Computed values

| Crystal | Space group | Case | Method | Remark | Substitution energy E<sub>sub</sub> [eV] |
|---|---|---|---|---|---|
| AlB2-type zirconium diboride | - | substitutional La impurity at the Zr site, sublattice concentration 1/8 | BLYP | doubtful: it includes the strain energy of another functional's geometry | 3.75 |
| K<sub>2</sub>Cr<sub>2</sub>O<sub>7</sub> (potassium dichromate) | C2/c, #15 | substitutional W impurity at the Cr site, sublattice concentration 1/8 | rSCAN | doubtful: it includes the strain energy of another functional's geometry | -1.98 |
| La<sub>3</sub>RhPt<sub>2</sub>In<sub>3</sub> | P31m, #157 | substitutional Al impurity at the In site, sublattice concentration 1/9 | DFT-r2SCAN | - | -0.11 |
| Hf<sub>6</sub>PtGe<sub>2</sub> | P31m, #157 | substitutional Ag impurity at the Pt site, sublattice concentration 1/6 | MACE-MPA-0 (machine-learned potential) | - | 3.03 |
| TaPd6Te | P4/mmm | Fe substituting for Pd (next to 8 Pd and 4 Ta), 1 in 24 | DFT-PBEsol | - | 0.83 |
| rock-salt indium phosphide | Fm-3m, #225 | substitutional W impurity at the In site, sublattice concentration 1/16 | DFT-PBEsol | - | 0.29 |
| SnSi4 | Imm2 | Pb substituting for Sn, 1 in 10 | DFT-HSE06 | - | 0.69 |
| Na<sub>3</sub>Sn<sub>2</sub>F<sub>6</sub>Cl | R-3c, #167 | substitutional Pb impurity at the Na site (site 2 of 2), sublattice concentration 1/6 | DFT-PBEsol | - | 3.21 |